Calculated properties

## free-standing (101)-oriented anatase TiO2 film (I41/amd, 4 cation layers thick), in-plane lattice relaxed, with areas as cut, bare
r²SCAN+rVV10 results
remark: not checked against measurements; these methods wrongly put other TiO2 phases below rutile
relative energy with respect to the bulk rutile phase (P42/mnm): 246.6 meV per cation
energy of the parent bulk crystal relative to bulk rutile (P42/mnm): -4.3 meV per cation